When the reaction PtCl2(CO)2* + SiH3* → PtCl(CO)2* + SiH3Cl* on Si-terminated PtSi(011) (axes b < a < c) is calculated with harmonic transition-state theory on r²SCAN+rVV10//rev-vdW-DF2 (remark: the same calculation in rev-vdW-DF2 missed its lab check on barriers; a pose with a barely broken bond is lower; the barrier may be far too high, as the path may not begin at the reactant's lowest pose; further bonds break past the saddle), the log10 of the forward rate constant in s⁻¹ (200 °C, per site at unit coverages) is 7.0, the log10 of the forward rate constant in s⁻¹ (300 °C, per site at unit coverages) is 7.9 and the log10 of the forward rate constant in s⁻¹ (400 °C, per site at unit coverages) is 8.4.